AFQMC on cohesion (with the RPA's size correction) run on Mg2InSbO6 (space group R3) finished: AFQMC cohesive energy = 4.763 eV/atom, fraction of the cohesive energy due to electron correlation = 41 %
AFQMC on cohesion (with the RPA's size correction) run on layered hexagonal MgMoN2 finished: AFQMC cohesive energy = 5.527 eV/atom, fraction of the cohesive energy due to electron correlation = 66 %
AFQMC on cohesion (with the RPA's size correction) run on vacancy-ordered double perovskite Cs2SnCl6 finished: AFQMC cohesive energy = 3.286 eV/atom, fraction of the cohesive energy due to electron correlation = 34 %
AFQMC on cohesion (with the RPA's size correction) run on ordered Mg0.5Cd0.5O (space group R-3m) finished: AFQMC cohesive energy = 4.126 eV/atom, fraction of the cohesive energy due to electron correlation = 40 %
AFQMC on cohesion (with the RPA's size correction) run on RbAlO2 (space group Fd-3m) finished: AFQMC cohesive energy = 5.28 eV/atom, fraction of the cohesive energy due to electron correlation = 31.3 %
AFQMC on cohesion (with the RPA's size correction) run on Sr3CaO4 (space group Pm-3m) finished: AFQMC cohesive energy = 5.266 eV/atom, fraction of the cohesive energy due to electron correlation = 36 %
AFQMC on cohesion (with the RPA's size correction) run on RbScO2 (space group P6_3/mmc) finished: AFQMC cohesive energy = 5.51 eV/atom, fraction of the cohesive energy due to electron correlation = 35 %
AFQMC on cohesion (with the RPA's size correction) run on Ca4Bi2O (space group I4/mmm) finished: AFQMC cohesive energy = 3.822 eV/atom, fraction of the cohesive energy due to electron correlation = 39 %
AFQMC on cohesion (with the RPA's size correction) run on antiperovskite Sr3SbN finished: AFQMC cohesive energy = 3.59 eV/atom, fraction of the cohesive energy due to electron correlation = 46.9 %
AFQMC on cohesion (with the RPA's size correction) run on CaZn2N2 (space group P-3m1) finished: AFQMC cohesive energy = 3.397 eV/atom, fraction of the cohesive energy due to electron correlation = 56 %
AFQMC on cohesion (with the RPA's size correction) run on defect chalcopyrite MgGa2Se4 finished: AFQMC cohesive energy = 3.51 eV/atom, fraction of the cohesive energy due to electron correlation = 39 %
AFQMC on cohesion (with the RPA's size correction) run on InGeO3 (space group P-31m) finished: AFQMC cohesive energy = 4.67 eV/atom, fraction of the cohesive energy due to electron correlation = 43 %
AFQMC on cohesion (with the RPA's size correction) run on Mg2Si (space group Fm-3m) finished: AFQMC cohesive energy = 2.83 eV/atom, fraction of the cohesive energy due to electron correlation = 42 %
AFQMC on cohesion (with the RPA's size correction) run on PbSnO4 (space group I-4) finished: AFQMC cohesive energy = 4.039 eV/atom, fraction of the cohesive energy due to electron correlation = 57 %
AFQMC on cohesion (with the RPA's size correction) run on Li3SeF (space group Pm-3m) finished: AFQMC cohesive energy = 3.766 eV/atom, fraction of the cohesive energy due to electron correlation = 29 %
AFQMC on cohesion (with the RPA's size correction) run on Li2Cd2O3 (space group C2/m) finished: AFQMC cohesive energy = 3.49 eV/atom, fraction of the cohesive energy due to electron correlation = 45 %